When Fe9CoPtPd [Pm] (+1.6% uniaxial strain along [001], other dimensions held) is calculated with PBEsol, the DOS near EF (about ±0.4 eV) is 0.834 states/eV per atom, the spin polarization near the Fermi level is -45.57 %, the largest local spin magnetic moment μ_spin is 2.767 μ_B, the strain-induced change in total energy is 2.800 meV atom⁻¹ and the uniaxial stress (tension positive) is 4.857 GPa.

When TiRuO4 [P21/c] (at 2.5 GPa) is calculated with BLYP, the DOS near EF (about ±0.4 eV) is 0.648 states/eV per atom, the spin polarization near the Fermi level is -7.38 % and the largest local spin magnetic moment μ_spin is 0.170 μ_B.

We ran PBE+D3(BJ) on orthorhombic CdTe5 (cadmium telluride) [Pmna] (+1% [010] uniaxial strain, lateral dimensions fixed) and found that its DOS near EF (about ±0.4 eV) is 0.514 states/eV per atom and its uniaxial stress (tension positive) is 0.857 GPa.

When monoclinic SnMoTe4 (tin molybdenum telluride) [P2_1/m] (1 GPa) is calculated with PBE+D3(BJ), the DOS near EF (about ±0.4 eV) is 0.599 states/eV per atom.

When ThCr2Si2-type BaCo2As2 (↑↓↑↓ spin stacking of (100) planes) is calculated with LAK, the DOS near EF (about ±0.4 eV) is 0.562 states/eV per atom and the largest local spin magnetic moment μ_spin is 1.431 μ_B.

When monoclinic PbSiCSn [Cm] (0.5 GPa) is calculated with r²SCAN, the DOS near EF (about ±0.4 eV) is 0.312 states/eV per atom.

We ran LAK on LiNbS2 [P-6m2] and found that its DOS near EF (about ±0.4 eV) is 0.309 states/eV per atom.

We ran LAK on orthorhombic CuCo2O2S2 [Imma] (uniaxial strain ε = +1% along [001]) (remark: doubtful) and found that its DOS near EF (about ±0.4 eV) is 0.428 states/eV per atom.

We ran r²SCAN on orthorhombic ZrFe6Si6 (zirconium iron silicide) [Cmmm] (uniaxial strain ε = +1.5% along [1-100]) and found that its DOS near EF (about ±0.4 eV) is 0.633 states/eV per atom and its largest local spin magnetic moment μ_spin is 2.033 μ_B.

We ran PBE on spinel CdFe2O4 [Fd-3m] (remark: not the ground state; doubtful) and found that its DOS near EF (about ±0.4 eV) is 0.613 states/eV per atom.

As measured, MnB2 (P6/mmm) at ambient pressure has an ordered moment of 2.6 μB (for Mn, 77 K). When hexagonal MnB2 (manganese boride) [P6/mmm] (20 GPa) is calculated with LDA, the DOS near EF (about ±0.4 eV) is 0.337 states/eV per atom and the largest local spin magnetic moment μ_spin is 1.763 μ_B.

When hexagonal TaMo3Se8 (tantalum molybdenum selenide) [P-6m2] (-1.6% isotropic strain within the (0001) plane) is calculated with r²SCAN (remark: doubtful), the DOS near EF (about ±0.4 eV) is 0.199 states/eV per atom.

We ran PBEsol on trigonal NbWSe4 (niobium tungsten selenide) [P-3m1] (with the lattice vectors of NbWS4) (remark: doubtful) and found that its DOS near EF (about ±0.4 eV) is 0.397 states/eV per atom.

We ran PBEsol on Pt3Ga7 [Im-3m] (remark: doubtful) and found that its DOS near EF (about ±0.4 eV) is 0.270 states/eV per atom.

We ran PW91 on hexagonal Nb-Al compound NbAl5 [P6_322] (remark: doubtful) and found that its DOS near EF (about ±0.4 eV) is 0.502 states/eV per atom.

We ran PBE+D3(BJ) on monoclinic W2MoReTe8 (tungsten molybdenum rhenium telluride) [Pm] (2 GPa) and found that its DOS near EF (about ±0.4 eV) is 0.404 states/eV per atom.

When orthorhombic Li-Mg-Ti compound LiMg14Ti [Amm2] is calculated with PBE, the DOS near EF (about ±0.4 eV) is 0.564 states/eV per atom, the spin polarization near the Fermi level is 4.25 % and the largest local spin magnetic moment μ_spin is 0.694 μ_B.

We ran r2SCAN+D3(BJ) on orthorhombic NbMo3S8 (niobium molybdenum sulfide) [Pmm2] (uniaxial strain ε = +1.5% along [001]) and found that its DOS near EF (about ±0.4 eV) is 0.220 states/eV per atom, its strain-induced change in total energy is 2.479 meV atom⁻¹ and its uniaxial stress (tension positive) is 3.041 GPa.

When orthorhombic TiVW2N2 (titanium vanadium tungsten nitride) [C222_1] (-3% isotropic strain within the (001) plane) is calculated with LDA, the DOS near EF (about ±0.4 eV) is 0.407 states/eV per atom, the strain-induced change in total energy is 39.67 meV atom⁻¹ and the average in-plane stress (tensile positive) is -19.81 GPa.

We ran PBEsol on rhombohedral Cu6MnO8 (copper manganese oxide) [R-3m] and found that its DOS near EF (about ±0.4 eV) is 0.518 states/eV per atom, its spin polarization near the Fermi level is 4.37 % and its largest local spin magnetic moment μ_spin is 2.695 μ_B.

When trigonal Ge2C [P3m1] (2 GPa) is calculated with SCAN, the DOS near EF (about ±0.4 eV) is 0.143 states/eV per atom.

When tetragonal Ta-Co compound Ta5Co11 [P4mm] is calculated with PBEsol, the DOS near EF (about ±0.4 eV) is 1.082 states/eV per atom, the spin polarization near the Fermi level is -15.62 % and the largest local spin magnetic moment μ_spin is 0.829 μ_B.

When orthorhombic TaMoSn2S8 (tantalum molybdenum tin sulfide) [Pmm2] (+1% (010) biaxial strain, out-of-plane dimension fixed) is calculated with r²SCAN, the DOS near EF (about ±0.4 eV) is 0.330 states/eV per atom.

We ran LDA on InBN2 [R32] (at 12 GPa) and found that its DOS near EF (about ±0.4 eV) is 0.117 states/eV per atom.